r²SCAN+U gives double perovskite Ca₂CoTaO₆ (temperature: 300) a κph ∥ c (300 K, BTE, r2SCAN with Hubbard U) of 7.40 W m⁻¹ K⁻¹.
r²SCAN+U predicts that GaVO₄ (space group Cmcm, #63) (temperature: 300) has a κph ∥ c (300 K, BTE, r2SCAN with Hubbard U) of 11.03 W m⁻¹ K⁻¹.
r²SCAN+U predicts that karrooite (MgTi₂O₅) (temperature: 300) has a κph ∥ c (300 K, BTE, r2SCAN with Hubbard U) of 10.76 W m⁻¹ K⁻¹.
r²SCAN+U gives ordered Ba₀.₇₅Sr₀.₂₅MoO₄ (space group P4̄, #81) (temperature: 300) a κph ∥ c (300 K, BTE, r2SCAN with Hubbard U) of 1.71 W m⁻¹ K⁻¹.
r²SCAN+U gives Bi2NiO6 (space group P312) (temperature: 300, grain: 20) a κph ∥ c (300 K, BTE, r2SCAN with Hubbard U) of 4.96 W m⁻¹ K⁻¹.
r²SCAN+U+rVV10 predicts that MgBr2 (space group P-3m1) (temperature: 300) has a κph ∥ c (300 K, BTE, r2SCAN with Hubbard U) of 0.95 W m⁻¹ K⁻¹.